At the PBE+D3(BJ) level, PtSe2 in P-3m1, No. 164 (lattice fixed to that of PtS2) shows a DOS within ~0.2 eV of EF of 0.279 states/eV per atom, a polycrystalline shear modulus in the Voigt-Reuss-Hill approximation of 62.25 GPa, a Young's modulus E in the Hill approximation of 163.6 GPa, a C11 of 267.7 GPa, a C12 of 119.4 GPa and a C13 of 112.4 GPa.
According to SCAN, A15 V3Pb (under uniaxial strain of -1.6% in the [111] direction) has a DOS within ~0.2 eV of EF of 1.137 states/eV per atom.
At the LDA level, YCuAs2 in P4/nmm shows a DOS within ~0.2 eV of EF of 0.260 states/eV per atom.
According to PBEsol, TiTaWSi6 in P2 has a DOS within ~0.2 eV of EF of 0.345 states/eV per atom.
According to PBEsol, Tl3Pb in P6_3/mmc, No. 194 has a DOS within ~0.2 eV of EF of 0.506 states/eV per atom.
At the rev-vdW-DF2 level, AgP2VSe6 in C2, No. 5 (remark: doubtful: the average over energy may be far from the value at the Fermi level itself, and can even change the other way) shows a DOS within ~0.2 eV of EF of 0.495 states/eV per atom.
At the PBE level, Pd4SiGe3 in Pm, No. 6 shows a DOS within ~0.2 eV of EF of 0.300 states/eV per atom.
At the LDA level, K2MoCl3Br3 in R3m, No. 160 shows a DOS within ~0.2 eV of EF of 0.605 states/eV per atom, a near-EF spin polarization of 99.99 % and a largest atomic spin magnetic moment of 1.629 μB.
At the optB86b-vdW level, Sn2SSe3 in P3m1, No. 156 shows a DOS within ~0.2 eV of EF of 0.436 states/eV per atom.
According to PBE+D3(BJ), SnTiSe4 in P-3m1, No. 164 has a DOS within ~0.2 eV of EF of 0.213 states/eV per atom, a polycrystalline shear modulus in the Voigt-Reuss-Hill approximation of 21.69 GPa, a Young's modulus E in the Hill approximation of 54.68 GPa, a C11 of 111.9 GPa, a C12 of 28.16 GPa and a C13 of 16.70 GPa.
At the PBEsol level, MnCo3 in Pm-3m, No. 221 (remark: not the ground state; doubtful) shows a DOS within ~0.2 eV of EF of 1.919 states/eV per atom, an avg. Fermi velocity vF of 2.215 10⁵ m/s and an E − E(Pmmm) of 44.51 meV/atom.
At the vdW-DF level, TaWS2Se2 in P-6m2, No. 187 shows a DOS within ~0.2 eV of EF of 0.431 states/eV per atom.